Simulation summary

Crystal  Symmetry  Functional  Result
Co₂As₂O₇ (cobalt(II) pyroarsenate)  Cm  r2SCAN+U  electrons per atom (filled shells, O 2p) 5.1; band centre from the valence band top (filled shells, O 2p) -3.35 eV
La₂RhAgAu  P2₁/m  DFT-r2SCAN  electrons per atom (filled shells, La 5d) 2.1; band centre from the Fermi level (filled shells, La 5d) -2.30 eV; electrons per atom (filled shells, La 4f) 0.2; band centre from the Fermi level (filled shells, La 4f) -2.10 eV; electrons per atom (filled shells, Rh 4d) 8.3; band centre from the Fermi level (filled shells, Rh 4d) -2.44 eV